Simulation summary

Crystal  Space group  System  Functional  Result  measured
tetragonal InAl$_2$P$_2$As  I-4m2, No. 119  +3% biaxial strain in the (001) plane  DFT-PBEsol  lattice constant a 4.130 Å; lattice constant c 16.46 Å; density 3.616 g/cm³; mean distance to the nearest neighbour 2.447 Å; shortest distance from P to its first shell of neighbours 2.413 Å; longest distance from P to its first shell of neighbours 2.550 Å  -
zincblende Si$_{0.5}$Ge$_{0.5}$  -  -  DFT-PBEsol  lattice constant a 5.540 Å; density 3.934 g/cm³; mean distance to the nearest neighbour 2.399 Å; mean distance from Ge to its 4 nearest neighbours 2.399 Å  -
hexagonal LaHg$_2$  P6/mmm, No. 191  -  DFT (r2SCAN)  lattice constant a 5.015 Å; lattice constant c 3.680 Å; density 11.19 g/cm³; mean distance to the nearest neighbour 3.074 Å  a = 4.948, c = 3.633 Å (AlB2 type, structure type tentative, X-ray diffraction)
bcc Nb  -  at 2 GPa  DFT-PBEsol  lattice constant a 3.259 Å; density 8.913 g/cm³; mean distance to the nearest neighbour 2.822 Å; shortest distance from Nb to its first shell of neighbours 2.822 Å; longest distance from Nb to its first shell of neighbours 2.822 Å; change in volume -1.039 %  Nb (Im-3m) at ambient pressure: density = 8.57 g/cm³ (at STP); Nb (cubic, Im-3m) at ambient pressure: a = 3.301 Å